Simulation summary

When K4Te2S in P42/mcm, No. 132 is calculated with DFT (r2SCAN), the total magnetic moment per atom is 0.0 μ_B/atom. We ran HSE06+D3 on AgCu2AsS4 in I-42m, No. 121 and found that its total magnetic moment per atom is 0.0 μ_B/atom. We ran r2SCAN+U+rVV10 on Cu2O in Pbcm, No. 57 and found that its total magnetic moment per atom is 0.0 μ_B/atom. When Ag3Al2O4 in R-3m, No. 166 is calculated with DFT (r2SCAN), the total magnetic moment per atom is 0.0 μ_B/atom.